monoclinic MgZnBe2Te4 (P2_1) by HSE06 with spin-orbit coupling where it matters, at 300 K => HSE06 density-of-states hole mass m_dh 0.51 mₑ